compound; space group; method; result
Fe2Rh3Ir4; C2/m; r2SCAN; "states at the Fermi level per eV per atom of its element (Fe 3d) 0.54; states at the Fermi level per eV per atom of its element (Rh 4d) 0.90; states at the Fermi level per eV per atom of its element (Ir 5d) 0.96"
barium tetragermanate-type BaSi4O9; P321; r2SCAN; "mean Bader charge (Ba) 1.70 e; mean Bader charge (Si) 3.33 e; mean Bader charge (O) -1.67 e"
K2TeBr2Cl4; I4/m; r2SCAN with spin–orbit coupling; "valence spin splitting 0.00 meV; valence spin splitting coefficient α 0.00 eV Å; conduction spin splitting 0.00 meV; conduction spin splitting coefficient α 0.00 eV Å"
AuCrSe2; R-3m; r2SCAN shifted to the HSE06 gap; "refractive index at long wavelengths 3.02; electronic permittivity 9.13; refractive index at 589 nm 3.81; birefringence at long wavelengths 0.279; birefringence at 589 nm 0.149; onset of direct absorption at 1 per μm 2.09 eV"